Crystal & Symmetry & System & Theory & Energy given off on taking up H2O [eV per molecule] & Mass that the first step takes up as H2O [%] \\
\hline
B4H4S6 & No. 2 & species: H2O & r2SCAN+D4 & 1.42 & 22.6 \\